Calculated properties

compound; symmetry; system; method; remark; effective mass of electrons [m_0]; measured
Rb2NaSbCl6; Fm-3m, #225; -; rSCAN; -; 0.59; -
Zn2SSe; P3m1, #156; -; GGA-PBEsol; -; 0.13; -
HfS3; P2_1/m, #11; +3% equibiaxial strain in (001); r²SCAN+rVV10; -; 0.65; -
Na2CuF4; P2_1/c, #14; +1% uniaxial strain parallel to [010]; SCAN; doubtful; 6.04; -
NaYZr2O6; Amm2, #38; at 1.5 GPa; r²SCAN+D3(BJ); -; 0.51; -
Mg2ZnO3; P-3m1, #164; +2% biaxial strain in (0001), no Poisson relaxation; BLYP; -; 0.32; -
CdZnW2O8; P2, #3; -0.8% uniaxial strain parallel to [001]; GGA-PBE; -; 1.61; -
W2MoO9; Cmmm; -; r²SCAN; doubtful; 0.25; -
Si2N2O; Cmc21; -1.6% biaxial strain in the (001) plane; GGA-PBEsol; -; 0.46; -
NaBaHfBiO6; F-43m, #216; -2.25% uniaxial strain parallel to [110]; GGA-PBE; doubtful; 0.35; -
In6Ga2Se5S3; P3m1; -; LDA; doubtful: the gap is so narrow that the bands may be inverted; 0.06; -
CdSc2S4; I-4; -; GGA-PBE; -; 0.81; -
InScN2; P3m1, #156; -; GGA-PBEsol; -; 0.20; -
rorisite (CaFCl); -; +3.6% equibiaxial strain in (100); revPBE; -; 0.80; -
Br2Cl3F3; Cm, #8; -; LDA; doubtful: it relaxed to a cell whose proportions differ from the given one's by over 8%; 0.94; -
Mg3Zn2O5; R-3m, #166; -4.5% equibiaxial strain in (0001); GGA-PBE; -; 0.34; -
Sn3GeSi2N8; Pm, #6; -0.75% equibiaxial strain in (100); LDA; -; 0.28; -
SnSiO4; I4_1md, #109; -1.2% equibiaxial strain in (001); r²SCAN; -; 0.31; -
La2YAl3O9; P-3m1, #164; +1.6% uniaxial strain parallel to [11-20]; LDA; -; 0.51; -
LiZnNbO4; P4122; -; GGA-PBEsol; -; 0.87; -
TiSiO4; P-42_1m, #113; -; r²SCAN+D3(BJ)-ATM; -; 2.29; -
KLiTa2O6; R32, #155; -; GGA-PBE; -; 0.49; -
Ge2Si; I-4m2, #119; +2% biaxial strain in (110), no Poisson relaxation; GGA-PBEsol; doubtful; 0.12; -
AlB3N4; Pmm2, #25; -; optB88-vdW; -; 0.88; -
Cs2SnBrClI4; I4mm; +3% biaxial strain in the (001) plane, other dimensions held; GGA-PBEsol; -; 0.32; -
HfZrO4; Pc, #7; -; SCAN; doubtful; 2.19; -
LaYLu2O6; Pm, #6; uniaxially strained by +2% along [100], zero transverse strain; r²SCAN; -; 0.63; -
SnGeO4; Pmn2_1, #31; +1.5% uniaxial strain parallel to [100]; GGA-PBEsol; -; 0.18; -
Hf2ZrS6; -; 2D sheet; GGA-PBE; doubtful; 0.45; -
SnO2; P6_222, #180; -; GGA-PBE; -; 0.40; SnO2 (P42/mnm): electron mass 0.3 m_e (density-of-states)
Sn2CO6; C222, #21; at 12 GPa; GGA-PBE; -; 0.35; -
Y2Si2O7; Fd-3m; at 6 GPa; rSCAN; -; 1.28; -